Task: estimate the PET-OMat-S (machine-learned potential) result for manganese titanium sulfide (Mn2TiS4) (space group Cm, No. 8).
Answer: energy of formation -0.9 eV/atom

Task: estimate the r²SCAN result for Ti5In6 intermetallic (space group Immm, No. 71).
Answer: energy of formation -0.2 eV/atom

Q: What does PET-OMAD-S (machine-learned potential) give for ordered SnHf0.25Zr0.75S3 (space group Pm, No. 6)?
A: The energy of formation is -1.2 eV/atom.

Task: estimate the SOGGA result for calcium zinc silicide (Ca3Zn2Si4) (space group C2/m, No. 12) (remark: doubtful: it includes the strain energy of another functional's geometry).
Answer: energy of formation -0.5 eV/atom

Q: What does MACE-MPA-0 (machine-learned potential) give for Y3Ca3P3Te2S (space group Cm, No. 8)?
A: The energy of formation is -1.6 eV/atom.

Q: What does PBEsol give for strontium palladium nickel arsenide (Sr2PdNi3As4) (space group P-4m2, No. 115)?
A: The energy of formation is -0.7 eV/atom.

Task: estimate the PET-OMAD-S (machine-learned potential) result for a 2D form of ruthenium monosulfide (space group P4/nmm, No. 129) (layer number N = 1) (remark: doubtful: it includes the strain energy of another functional's geometry).
Answer: energy of formation -0.4 eV/atom

Q: What does PBEsol give for CuBaSeF (space group P4/nmm, No. 129)?
A: The energy of formation is -2.1 eV/atom.

Q: What does LDA give for InGaNAs (space group R3m) (remark: doubtful: it includes the strain energy of another functional's geometry)?
A: The energy of formation is -0.1 eV/atom.

Q: What does PBEsol give for SrAlSiH (space group P3m1)?
A: The energy of formation is -0.5 eV/atom.

Q: What does BLYP give for Fe3S4 (space group C2/m)?
A: The energy of formation is -0.3 eV/atom.

Q: What does LDA give for TaMoRhCo (space group Fmmm) (remark: doubtful: it includes the strain energy of another functional's geometry)?
A: The energy of formation is -0.2 eV/atom.